Computed values

[r2SCAN ΔSCF on r2SCAN+rVV10 geometries] p(2×2) asymmetric-dimer reconstruction of clean Ge(100), surface Ge atom (bonded to H and 3 Ge; 0.4 Å below the adsorbate-free surface's top heavy atom) beside reacted HI (split into I (on Ge) and H (on Ge)), adsorbed at a surface density of 0.78 × 10¹⁴ per cm² (remark: its lab check passed, but had no case like this; a 3p hole stands in for the 3d one; other products may be lower): core-level Ge 3d5/2 binding energy (from the vacuum level of the adsorbate-free surface, calibrated to one measured line) = 34.00 eV, core-level Ge 3d5/2 binding-energy shift (relative to the substrate's own line) = 0.20 eV, initial-state part of the Ge 3d5/2 shift (relative to the substrate's own line) = 0.04 eV, final-state (screening) part of the Ge 3d5/2 shift (relative to the substrate's own line) = 0.16 eV
[RPBE ΔSCF on r2SCAN+rVV10 geometries] bare (111)-oriented aluminum surface, Ge atom (in GeH3; bonded to 3 H, and to Al of the surface) of the adsorbed product of the step GeH4 → GeH3* + H*, adsorbed at a surface density of 0.91 × 10¹⁴ per cm² (remark: its lab check passed, but had no case like this; a 3p hole stands in for the 3d one; the product may have lower forms): core-level Ge 3d5/2 binding energy (from the Fermi level, calibrated to one measured line) = 29.21 eV